DFT results

1. Br1 I2 [C2, #5], uniaxial strain ∥ [010]: +1%: rVV10 volume 39.4 Å³ per atom
2. N2 Sn1 Ti3 [P6_3/mmc, #194]: r²SCAN+SOC volume 12.6 Å³ per atom
3. Cu1 Ge1 Mn2 [P4/mmm, #123]: DFT (PBEsol) formation energy -0.02 eV per atom
4. Al4NAs2Bi [I-4]: DFT (PBEsol) volume 20.5 Å³ per atom
5. P4 Pb3 [P-43m, #215]: PET-OMAD-S (machine-learned potential) bulk modulus 20 GPa
6. ScHf3N4 [Cmmm]: DFT (PBEsol) (remark: doubtful) formation energy -1.98 eV per atom
7. Ba1 Hf1 Na2 S1 Se3 [Cm, #8]: DFT (PBEsol) static dielectric constant 13.1
8. In1 Ti1 Zr1 [I4mm, #107], same cell size and shape as ScZrIn: DFT (PBEsol) resistivity times mean free path, ρλ (in the basal plane) 13.51 10⁻¹⁶ Ω m², resistivity times mean free path, ρλ (along c) 23.24 10⁻¹⁶ Ω m²